tetragonal ZrTa2Nb2N5 [I4/mmm, tetragonal] / DFT (r2SCAN) (remark: doubtful) / N(E) within ~0.2 eV of EF: 0.335 states/eV per atom
orthorhombic Ag3Cu2NiSb2 [Amm2, orthorhombic] / DFT (LDA) / N(E) within ~0.2 eV of EF: 0.364 states/eV per atom
trigonal SnZn5S6 [P3m1, trigonal] / DFT-PBEsol / density: 4.234 g/cm3 / mean nearest-neighbour (NN) spacing: 2.348 Å / a-axis length: 3.805 Å / c lattice constant: 19.96 Å / average distance from the Sn site to its 4 nearest neighbors: 2.759 Å
Ga3PSb2 [I4/mmm], on the lattice of In3PSb2 / DFT-PBE / computed energy band gap: 0.00 eV
MgZnGe2O6 [R3] / SevenNet-l3i5 (machine-learned potential) / isotropic shear modulus μ (Hill approximation): 70.54 GPa / Hill Young's modulus EH: 184.6 GPa / C11: 316.4 GPa / C12: 133.6 GPa / C13: 78.55 GPa / C33: 254.5 GPa
tetragonal Fe2PtNi9 [P4/mmm, tetragonal] / MACE-MPA-0 (machine-learned potential) / average volume per atom: 11.5 Å^3/atom
rhombohedral Zn2SnGeO6 [R3, rhombohedral], +1% isotropic strain within the (0001) plane / HSE06@PBE / computed direct band gap: 3.390 eV
orthorhombic ordered Cd0.5Zn0.5O [Pmc21, orthorhombic], ordering with P1 symmetry, 67% of pairs unlike / DFT-PBEsol / average volume per atom: 13.9 Å^3/atom